First-principles data

carbon vacancy close to the interface between a SiO2 overlayer and 4H-SiC(11-20), 6.9 Å inside the 4H-SiC as measured from interface 1, site with 4 bonds to Si | HSE06 (remark: one site in one model; this method missed its lab check) | +2/+1 CTL referenced to the 4H-SiC VBM: 1.56 eV | (+2/+1) level below E_C of 4H-SiC: 1.57 eV | +2/+1 CTL referenced to the VBM of amorphous SiO2: 3.94 eV | trap depth below the conduction band of amorphous SiO2, +2/+1 transition: 3.53 eV | +1/0 CTL referenced to the 4H-SiC VBM: 1.62 eV | (+1/0) level below E_C of 4H-SiC: 1.51 eV